DFT results

r²SCAN+rVV10 run on Ir(111)-(2×2) with 0.25 ML of O in fcc sites, Mo atom (bonded to 5 C and O, and to O of the surface) of intact adsorbed Mo(CO)6, areal coverage of 0.98 per square nanometer (remark: partly dissociated, with a bond stretched by over 18%; at best metastable, as a reacted form is lower; a bond of the surface opens) finished: shortest bond length Mo-C = 1.97 Å, longest bond length Mo-C = 2.19 Å, bond length Mo-O = 2.37 Å, bond length Mo-O (to the surface) = 2.20 Å, height above the adsorbate-free surface's top heavy atom = 2.9 Å